Calculated properties

formula  space group  system  method  mean density of states in a window of roughly ±0.4 eV centred on E_F [states/eV per atom]
Cu₅Mg₃  C222, No. 21  Vac(Cu)⁰ (site 2 of 4), supercell size: 32 atoms  DFT-PBEsol  0.306